Calculated properties

Al4SnC4 in No. 186 by HSE06 -> calculated minimum direct energy gap 2.41 eV, calculated band-gap energy (incl. SOC) 1.45 eV, ρ 4.08 g/cm³, energy above the convex hull of competing phases 222 meV atom⁻¹
MnCo2Ga8 in No. 139 by r²SCAN -> ρ 6.90 g/cm³, energy above the convex hull of competing phases 13 meV atom⁻¹, crystal binding energy relative to isolated atoms 3.39 eV atom⁻¹, D(E_F) 0.24 per eV per atom
SrMgO2 in Pnma by r²SCAN -> total magnetic moment per atom 0.00 Bohr magnetons per atom
Ta4VGe3 in I4/mcm, (321) surface by r²SCAN -> surface energy 2.15 J m-2
Li2Pt5Si3 (010) in No. 36 by r²SCAN -> surface energy 1.18 J m-2
Cu4TiS4 in No. 121 by r²SCAN -> formation enthalpy -0.73 eV atom⁻¹
Pb7In16TiO40 (100) in No. 42 by r²SCAN -> surface energy 0.83 J m-2
Mg2PtCu3 (21-31) in No. 166 by r²SCAN -> surface energy 1.48 J m-2
K2NiF4-type Rb2MgF4 in No. 139, treated as non-magnetic by r2SCAN+U+rVV10 -> ρ 4.06 g/cm³
LiMgAsO4 in Pnma, (010) surface by band alignment in G0W0 (on r2SCAN's bands) (remark: about 0.9 eV less on a face of like energy) -> ionisation energy of the most stable surface (G₀W₀) 9.28 eV, EA (G0W0) 1.96 eV
Sr9Cu2Zn4O14 in No. 12 by HSE06 -> calculated energy band gap 3.63 eV
La4PtTe3 in No. 65 by r²SCAN -> total magnetic moment per atom 0.00 Bohr magnetons per atom
Ni2MnGe in I4/mmm by r²SCAN -> max. atomic moment 3.66 Bohr magnetons, magnetisation μ_0M 1.17 T, spin polarization ratio at the Fermi energy (absolute value) 6 %, lowest energy among non-FM spin configurations, referenced to FM 54 meV per magnetic atom
Ti2ZnO in Cmcm, (010) surface by r²SCAN -> surface energy 1.73 J m-2
MgTiAu2 in No. 225 by r²SCAN -> formation enthalpy -0.50 eV atom⁻¹
Zr3SiO (130) in No. 63 by r²SCAN -> surface energy 1.55 J m-2
Y4Mg3Zn in No. 123 by r²SCAN -> average volume per atom 26.4 Å³ per atom
3R β-copper(I) thiocyanate (10-11) by r²SCAN (remark: may be polar) -> surface energy 0.29 J m-2
Y3Au4Zn2 in Amm2 by r²SCAN -> formation enthalpy -0.80 eV atom⁻¹
LaMg3Ir in Pnma by r2SCAN+rVV10 -> incompressibility 50 GPa
RuPdAl2 (001) in No. 123 by r²SCAN -> work function Φ 3.78 eV
Zn2InGaO5 (10-10) in No. 194 by r²SCAN -> energy change upon H2O adsorption on a metal or metalloid ion -1.14 eV, energy change upon CO adsorption on a metal or metalloid ion -0.48 eV, cation-site adsorption energy of CO relative to that of H2O 0.66 eV
Nb3Co3C in No. 227 by r²SCAN -> calculated energy band gap 0.00 eV
YScV2O8 in I-4m2 by HSE06 -> calculated energy band gap 4.31 eV